Crystal, Symmetry, Case, Theory, Remark, "Eb to the dislocation (Eb > 0 attractive), EF − E_VBM = 1.36 eV [eV]", "Eb to the dislocation (Eb > 0 attractive), EF − E_VBM = 3.07 eV [eV]"
GaN (gallium mononitride), "P6₃mc, hexagonal", "Ga-site Ti at a c-type TSD, Burgers vector [0001], line along [0001], lowest core structure found, one defect per 10.4 Å of line", HSE06 on r2SCAN geometries, the same calculation in r2SCAN missed its lab check in Si, 0.96, 1.30